Calculated properties

[PBEsol ΔSCF on r2SCAN+rVV10 geometries] hydroxylated monoclinic ZrO2(-111), with 4.5 bridging OH per nm², N atom (in C6H17N2OZr; bonded to 2 C and Zr) of the adsorbed product of the step O-Zr(NEtMe)3* + H2O → O-Zr(NEtMe)2(OH)* + HNEtMe (earlier: Zr(NEtMe)4 binds at O-H and loses NEtMe as HNEtMe), coverage 0.75 per nm² (remark: not checked against measurements; the product may have lower forms): ΔBE(N 1s) vs. N bonded to 2 C and Zr in Zr(NEtMe)4(g) = -0.30 eV
[PBEsol ΔSCF on r2SCAN+rVV10 geometries] (NH2 + H)/AlN(10-10) (one Al-NH2 bond per top Al, one N-H bond per top N), N atom (in AlClH2N; bonded to 2 H and Al; accepting 2 H bonds from N, donating an H bond to N) of the adsorbed product of the step N-AlMeCl* + NH3 → N-AlCl(NH2)* + CH4 (earlier: AlMe2Cl monomer binds at N-H and loses Me as CH4), surface coverage 1.08 nm⁻² (remark: not checked against measurements; the product may have lower forms): EB(N 1s) − EB(N 1s of N bonded to 3 H in gas-phase NH3) = -3.65 eV
[PBEsol ΔSCF on r2SCAN+rVV10 geometries] CoSi2(111) (bare, Si-Co-Si termination), N atom (bonded to 2 C and Hf, and to Si of the surface; one of 3 alike) of intact adsorbed Hf(NEtMe)4, surface coverage 0.91 nm⁻² (remark: not checked against measurements): core-level N 1s binding-energy shift (relative to N bonded to 2 C and Hf in gaseous Hf(NEtMe)4, after adding the adsorbate-free surface's work function) = 1.30 eV
[PBEsol ΔSCF on r2SCAN+rVV10 geometries] bare Mo(110) surface, N atom (in C2H6N; bonded to 2 C, and to 2 Mo of the surface) of reacted Ta(NMe2)5 (split into C8H24N4Ta (on Mo) and C2H6N (on Mo)), surface coverage 0.89 nm⁻² (remark: not checked against measurements; other products may be lower): N 1s binding energy shift relative to the average over inequivalent N atoms bonded to 2 C and Ta in gas-phase Ta(NMe2)5, with the work function of the adsorbate-free surface added = 0.40 eV
[PBEsol ΔSCF on r2SCAN+rVV10 geometries] α-cristobalite SiO2(101) surface with 4.9 single silanol groups per nm², N atom (in C6H15HfN2; bonded to 2 C and Hf; accepting an H bond from O) of the adsorbed product of the step O-Hf(NEtMe)3* → O-Hf(NEtMe)(NMeCHMe)* + HNEtMe (earlier: Hf(NEtMe)4 binds at O-H and loses NEtMe as HNEtMe), surface coverage 0.61 nm⁻² (remark: not checked against measurements; the product may have lower forms): N 1s core-level shift relative to N bonded to 2 C and one Hf in gas-phase Hf(NEtMe)4 = 0.39 eV
[r2SCAN ΔSCF] ZnO, nitrogen incorporated on the oxygen sublattice paired with an oxygen-site vacancy (NO–VO), charge -1, atom: N with 4 Zn at 1.91 to 1.93 Å, part of the defect (remark: such values missed their lab check): N 1s BE shift referenced to the nitrogen-on-oxygen defect with charge -1 = 0.07 eV, initial-state component of the N 1s XPS chemical shift, referenced to nitrogen substituting for oxygen in the -1 charge state = 0.19 eV, N 1s XPS shift due to final-state effects (referenced to nitrogen substituting for oxygen in the -1 charge state) = -0.12 eV
[HSE06 ΔSCF on r2SCAN+rVV10 geometries] hydroxylated m-HfO2(001) slab with 7.6 bridge-bonded OH per nm² of surface, N atom (in C6H16HfN2; bonded to 2 C and Hf, and to Hf of the surface) of the adsorbed product of the step O-H* + O-Hf(NEtMe)3* → (O)2Hf(NEtMe)2* + HNEtMe (earlier: Hf(NEtMe)4 binds at O-H and loses NEtMe as HNEtMe), surface coverage 0.95 nm⁻² (remark: not checked against measurements; the product may have lower forms): N 1s core-level shift relative to N bonded to 2 C and one Hf in gas-phase Hf(NEtMe)4 = 0.14 eV
[PBEsol ΔSCF on r2SCAN+rVV10 geometries] bare non-crystalline InGaZnO4, N atom (in C10H30N5Ta; bonded to 2 C and Ta; one of 3 alike) of reacted Ta(NMe2)5 (split into C8H24N4Ta (on Ga and O) and C2H6N (on Ga)), surface coverage 0.86 nm⁻² (remark: not checked against measurements; one small patch, and a learned potential made the glass; other products may be lower): core-level N 1s binding-energy shift (relative to N bonded to 2 C and Ta in gaseous Ta(NMe2)5, the mean over its unlike such atoms) = 0.90 eV
[r2SCAN ΔSCF] C (Fd-3m), N on C's site next to interstitial H, charge 0, atom: N with 1 H at 1.30 Å and 3 C at 1.45 Å, part of the defect (remark: such values missed their lab check): N 1s BE shift referenced to the nitrogen-on-carbon defect with charge +1 = -3.74 eV, initial-state component of the N 1s XPS chemical shift, referenced to nitrogen substituting for carbon in the +1 charge state = -4.35 eV, N 1s XPS shift due to final-state effects (referenced to nitrogen substituting for carbon in the +1 charge state) = 0.61 eV
[r2SCAN ΔSCF on r2SCAN+rVV10 geometries] clean C54 TiSi2(001) surface, N atom (in N2; bonded to N) of reacted N2O (split into N2 (on Ti) and O (on Si and Ti)), surface coverage 0.64 nm⁻² (remark: not checked against measurements; the thin slab distorts; the surface is metastable, as it has a lower form; other products may be lower): N 1s core-level shift vs. N-bonded N in gaseous N2O (adsorbate-free surface work function added to the binding energy) = -5.85 eV, N 1s core-level shift in the initial-state approximation (referenced to N bonded to N in gas-phase N2O, with the pre-adsorption work function added) = -0.16 eV, final-state term of the N 1s CLS (ref. N bound to N in gas-phase N2O, adsorbate-free surface WF added) = -5.69 eV
[PBEsol ΔSCF on HSE06 geometries] SiO2-on-Si3N4 structure (model no. 2), N atom (bonded to 1 H at 1.01 Å and 3 Si at 1.77 to 2.02 Å; 2.6 Å from the defect's centre; 3.0 Å into the amorphous Si3N4 from the interface) at an N dangling bond (backed by two Si) (charge -1; 1.3 Å into the amorphous Si3N4 from the interface) in a stack (remark: atoms' shifts narrowly missed their lab check; one small model of the interface): core-level shift (CLS) of N 1s from its mean binding energy inside the pristine (defect-free) amorphous Si3N4 = -0.64 eV, initial-state N 1s CLS vs. the mean line of the defect-free a-Si3N4 interior = -0.98 eV, ΔBE(N 1s), final-state component, w.r.t. avg. BE inside defect-free a-Si3N4 = 0.34 eV
[HSE06 ΔSCF on r2SCAN geometries] HfZrO4 (Pc), N on O's site, polar orthorhombic phase, Hf and Zr in alternate (001) planes, charge +3, on the O site with 2 Zr at 2.04 to 2.16 Å and 1 Hf at 2.13 Å, atom: N with 2 O at 1.45 to 1.46 Å, 1 Zr at 2.18 Å and 2 Hf at 2.19 to 2.78 Å, part of the defect (remark: such values missed their lab check): N 1s BE shift referenced to the nitrogen-on-oxygen defect with charge -1 = 6.40 eV
[r2SCAN ΔSCF] beta-Si3N4, carbon incorporated on the silicon sublattice paired with oxygen incorporated on the nitrogen sublattice (CSi–ON), charge +1, on the N site with 3 Si at 1.73 Å, atom: N with 1 C at 1.40 Å and 2 Si at 1.81 to 1.84 Å, 1.4 Å from the defect (remark: such values missed their lab check): N 1s core-level shift relative to the same site in the perfect crystal = 1.79 eV, ΔEB(N 1s) relative to the perfect-crystal N site average = 1.89 eV, N 1s BE shift due to initial-state effects, relative to the same lattice site in the pristine bulk = 2.00 eV, ΔEB(N 1s) due to final-state effects (vs. the same site in the pristine host) = -0.21 eV
[HSE06 ΔSCF] slab of Al0.25Ga0.75N with Si3N4-covered polar faces, N atom (bonded to 1 Si at 1.84 Å, 1 Al at 1.91 Å and 2 Ga at 1.98 to 2.06 Å; 5.1 Å from the defect's centre; 0.7 Å into the Al0.25Ga0.75N from the interface at the N face (000-1) of Al0.25Ga0.75N) at an N vacancy (charge +2; spin moment 1 μB; 1.8 Å into the amorphous Si3N4 from the interface at the N face (000-1) of Al0.25Ga0.75N) in a stack (remark: atoms' shifts narrowly missed their lab check; one small model of the interface; the mean of any spin-split line; not converged with the cell's size): XPS binding-energy shift of N 1s from the same atom's defect-free value = 2.45 eV
[PBEsol ΔSCF on r2SCAN+rVV10 geometries] (111) surface of iridium with 25% of its fcc hollows occupied by oxygen in a 2×2 superstructure, N atom (bonded to 2 C and Zr, and to Ir of the surface; one of 2 alike) of intact adsorbed Zr(NMe2)4, surface coverage 0.98 nm⁻² (remark: not checked against measurements): N 1s core-level shift with respect to N bound to 2 C and Zr in gaseous TDMAZ after adding the adsorbate-free surface's work function = 0.70 eV
[r2SCAN ΔSCF on r2SCAN+rVV10 geometries] Ru(0001)-(2×2) with 0.25 ML of O in hcp sites, N atom (bonded to 2 C and Sn; one of 2 alike) of intact adsorbed Sn(NMe2)4, surface coverage 0.99 nm⁻² (remark: not checked against measurements; at best metastable, as a reacted form is lower; a bond of the surface opens): N 1s core-level shift (CLS) from N bonded to 2 C and one Sn in the isolated Sn(NMe2)4 molecule, aligned to the vacuum level by adding the adsorbate-free slab's work function = -1.12 eV, nitrogen 1s binding-energy shift due to initial-state effects, relative to N bonded to 2 C and Sn in an isolated TDMASn molecule, aligned to vacuum by adding the adsorbate-free slab's work function = 0.74 eV, final-state (screening) part of the N 1s shift (relative to N bonded to 2 C and Sn in gaseous Sn(NMe2)4, after adding the adsorbate-free surface's work function) = -1.86 eV